With HSE06, we obtain for BeCdSn₂Sb₄ in I4̄ a volume of 31.2 A^3/atom. With r2SCAN+D3(BJ), we obtain for Hg₃ZnS₂Te₂ in Pmm2 (ε_biax = -1.2% in the (001) plane) an E(ε) − E(0) of 1.207 meV/atom and an average in-plane stress (tensile positive) of -0.574 GPa.